DFT results

With r²SCAN, we obtain for the recoil ejection of SiF(NH2) from the surface of HF-modified β-Si3N4(0001) (6.0 NH2 and 6.0 NH per nm², plus 0.7 added HF per nm²) (kick along the outward normal to the group SiF(NH2) as a whole, which has 2 Si-N bonds to the surface and whose Si lies 1.57 Å below the highest atom, 1.50 nm² cell at 0 K) a mean d_Si-N to the surface prior to the kick of 1.70 Å, an intragroup Si-N bond length before the kick of 1.70 Å, an intragroup Si-F bond length before the kick of 1.62 Å, an average length of the N-H bonds within the group before the kick of 1.02 Å, a sum of Bader charges over the group's atoms prior to recoil of 1.50 e and a q(Si) of the kicked atom (Bader partitioning, before recoil) of 3.12 e.